First-principles data

When TaNi4Ir (No. 216) is calculated with DFT (r2SCAN), the real part of the dielectric function at 633 nm is -2.4 and the imaginary part of the relative permittivity at 633 nm is 31.

When Mg2Pt8Sb (No. 123) is calculated with DFT (r2SCAN), the elastic modulus c11 is 268 GPa, the elastic modulus c12 is 162 GPa, the elastic modulus c13 is 155 GPa, the elastic modulus c33 is 265 GPa, the elastic modulus c44 is 89.6 GPa and the elastic modulus c66 is 106 GPa.

When Ca2Co2Ge2N (C2/m) is calculated with DFT (r2SCAN), the plasma frequency is 1.99 eV, the r.m.s. Fermi speed is 2.34 ×10⁵ m/s, the ρλ is 33.1 ×10⁻¹⁶ Ω m², the lowest Drude plasma frequency is 1.23 eV, the ωp,max is 2.39 eV and the product of resistivity and electron mean free path along the most favourable axis is 23.9 ×10⁻¹⁶ Ω m².

We ran DFT (r2SCAN) on Zr6TaIn5 (Cmmm) and found that its shortest Zr–In distance is 3.00 Å and its shortest Zr–Ta distance is 3.03 Å.

We ran DFT (r2SCAN) on Y5Si2B8 (No. 127) and found that its elastic modulus c11 is 320 GPa, its elastic modulus c12 is 66.3 GPa, its elastic modulus c13 is 50.9 GPa, its elastic modulus c33 is 211 GPa, its elastic modulus c44 is 96.8 GPa and its elastic modulus c66 is 113 GPa.

When ScHCl2 (P63/mmc) is calculated with r2SCAN+rVV10, the valence-band separation Ev1 − Ev2 is 0.37 eV.

We ran DFT (r2SCAN) on RhZnIn2 (P63/mmc) and found that its orbital-resolved DOS at EF for Rh 4d (eV⁻¹ per Rh atom) is 0.29, its orbital-resolved DOS at EF for Zn 3d (eV⁻¹ per Zn atom) is 0.008, its orbital-resolved DOS at EF for In 5s (eV⁻¹ per In atom) is 0.031 and its orbital-resolved DOS at EF for In 5p (eV⁻¹ per In atom) is 0.18.

We ran hybrid DFT (HSE06) on NiC4O4·6H2O (No. 14) and found that its magnitude of the largest Ni magnetic moment within atomic spheres is 1.74 μ_B.

We ran r2SCAN+rVV10 on Rb3CrNp3Se8 (R-3m) and found that its orbital-resolved DOS at EF for Cr 3d (eV⁻¹ per Cr atom) is 0.011, its orbital-resolved DOS at EF for Np 6d (eV⁻¹ per Np atom) is 0.073, its orbital-resolved DOS at EF for Np 5f (eV⁻¹ per Np atom) is 0.61 and its orbital-resolved DOS at EF for Se 4p (eV⁻¹ per Se atom) is 0.067.

We ran r2SCAN shifted to the HSE06 gap on Sm3CuSiS7 (No. 173) (remark: 4f levels left out) and found that its direct absorption onset at α = 1 μm⁻¹ is 3.01 eV, its theoretical energy difference ΔE (absorption onset minus band gap) is 0.44 eV, its direct absorption onset at α = 10 μm⁻¹ is 3.60 eV, its direct optical absorption coefficient α at λ = 589 nm is 0.00 per μm and its photovoltaic efficiency limit of a 0.5 μm film from direct optical transitions is 4.2 %.

We ran DFT (r2SCAN) on L21 Pd2MnIn and found that its ε2^inter(3 eV) is 8.2 and its ε2^inter(5 eV) is 6.7.

When BaPtIn2Ge (No. 107) is calculated with DFT (r2SCAN), the In 5p PDOS per atom integrated over occupied states is 2.1, the In 5p-band center vs. EF (occupied states) is -3.31 eV, the Ge 4s PDOS per atom integrated over occupied states is 1.5, the Ge 4s-band center vs. EF (occupied states) is -8.25 eV, the Ge 4p PDOS per atom integrated over occupied states is 3.1 and the Ge 4p-band center vs. EF (occupied states) is -2.60 eV.

We ran r2SCAN+rVV10 on FrHgAmSe3 (No. 63) and found that its formation energy from the elements is -1.28 eV atom⁻¹.

When Cs3TlU2Te6 (No. 12) is calculated with r2SCAN+rVV10, the principal EFG component Vzz at the Tl site is -2.61 ×10²¹ V/m² and the (Vxx − Vyy)/Vzz at the Tl site is 0.63.

When Mg6AgSn5 (Cmmm) is calculated with DFT (r2SCAN), the unscreened intraband plasma energy is 6.20 eV, the minimum unscreened plasma energy over polarizations is 6.09 eV, the lowest plasmon energy is 12.67 eV, the plasmonic quality factor −ε1/ε2 at 633 nm is 1.5, the solar absorptivity of the opaque material is 18 % and the visible light transmission (VLT) through a 10 nm film is 22 %.

We ran hybrid DFT (HSE06) on RaSrPo2 (R-3m) and found that its theoretical smallest direct gap is 2.21 eV, its bandgap calculated with spin–orbit coupling (SOC) is 1.39 eV and its theoretical direct gap Eg,dir with spin-orbit coupling included is 1.41 eV.

We ran DFT (r2SCAN) on HfTiC (No. 12) and found that its elastic shear modulus is 66.0 GPa, its modulus of elasticity in tension is 171 GPa, its Poisson's ratio σ is 0.29, its ρ_calc is 8.82 g/cm³, its bulk modulus B is 136 GPa and its universal anisotropy index A^U is 3.3.

When Sc2IrSi (No. 11) is calculated with DFT (r2SCAN), the ε2^inter(0.5 eV) is 32, the ε2^inter(0.75 eV) is 33, the ε2^inter(1 eV) is 29, the ε2^inter(1.25 eV) is 30, the ε2^inter(1.5 eV) is 22 and the ε2^inter(2 eV) is 18.

When BaSrSn (Pnma) is calculated with DFT (r2SCAN), the elastic shear modulus is 10.9 GPa, the modulus of elasticity in tension is 27.7 GPa, the Poisson's ratio σ is 0.27, the ρ_calc is 4.62 g/cm³, the bulk modulus B is 18.1 GPa and the universal anisotropy index A^U is 1.3.

When C18H18O4S2 (C2) is calculated with r2SCAN+rVV10, the electron DOS effective mass is 4.8 m₀, the effective density of states at the conduction band edge at 300 K is 2.6e+20 cm^-3, the gap to the next-higher conduction band is 0.02 eV, the hole effective mass mh* is 7.5 m₀, the density of states effective mass of holes is 7.6 m₀ and the effective density of states at the valence band edge at 300 K is 5.2e+20 cm^-3.

We ran r2SCAN+U on Co2PaO4 (Imma) and found that its effective density of states at the valence band edge at 300 K is 2.6e+20 cm^-3, its energy separation to the next valence band of the same spin is 0.03 eV and its energy separation between the spin-up and spin-down valence-band maxima is 0.90 eV.

When Sc3Mg2Cu (P4/mmm) is calculated with DFT (r2SCAN), the avg. Bader charge (Sc) is 1.07 e, the avg. Bader charge (Mg) is -0.53 e and the avg. Bader charge (Cu) is -2.15 e.

We ran DFT (r2SCAN) on C15 TiCo2 and found that its Ti 3d PDOS per atom integrated over occupied states is 2.9, its Ti 3d-band center vs. EF (occupied states) is -2.26 eV, its Co 3d PDOS per atom integrated over occupied states is 7.8 and its Co 3d-band center vs. EF (occupied states) is -2.86 eV.

We ran hybrid DFT (HSE06) on IrOCl3 (No. 136) and found that its magnitude of the largest Ir magnetic moment within atomic spheres is 0.58 μ_B.

When Na3Ni2FeO6 (No. 12) is calculated with r2SCAN+U, the maximum integrated spin magnetization within an atomic sphere is 3.97 μ_B.

We ran DFT (r2SCAN) on Yb2WO6 (No. 13) and found that its O 2p PDOS per atom integrated over occupied states is 4.9 and its O 2p-band center vs. VBM (occupied states) is -2.85 eV.

When Pd3Te2 (No. 155) is calculated with DFT (r2SCAN), the compression modulus is 86 GPa.

We ran DFT (r2SCAN) on Sr2Ag5Zn12 (No. 166) and found that its shortest Ag–Zn distance is 2.63 Å, its shortest Zn–Zn bond length is 2.65 Å, its shortest Ag–Ag bond length is 2.74 Å and its shortest Sr–Ag distance is 3.20 Å.

We ran DFT (r2SCAN) on HfCu6Si2 (No. 123) and found that its hyperbolic bandwidth is 0.00 eV and its average interband ε₂ between 800 and 2500 nm is 41.

When Y5Bi4S (No. 87) is calculated with r2SCAN+rVV10, the R at λ = 450 nm is 38 %, the R at λ = 550 nm is 40 %, the R at λ = 633 nm is 39 % and the R at λ = 650 nm is 39 %.

We ran DFT (r2SCAN) on CaCuP2 (Cmcm) and found that its principal EFG component Vzz at the Ca site is 1.22 ×10²¹ V/m², its (Vxx − Vyy)/Vzz at the Ca site is 0.03, its magnitude of CQ(Ca) is 1.20 MHz, its maximum calcium nuclear quadrupole resonance (NQR) frequency is 0.258 MHz, its principal EFG component Vzz at the Cu site is 2.22 ×10²¹ V/m² and its (Vxx − Vyy)/Vzz at the Cu site is 0.93.

We ran hybrid DFT (HSE06) on Ba3La3ScSe8 (No. 166) and found that its theoretical Eg is 0.00 eV.